Computed values

Compound	Case	Functional	Bond-forming Si···I distance [Å]	Mayer bond order of the forming Si-I bond
transition state for the gas-phase silylation reaction MoO$_{2}$I$_{2}$ + Si$_{2}$H$_{6}$ → MoO$_{2}$(SiH$_{3}$)I + SiH$_{3}$I	singlet path	ωB97X-D3(BJ)	2.86	0.55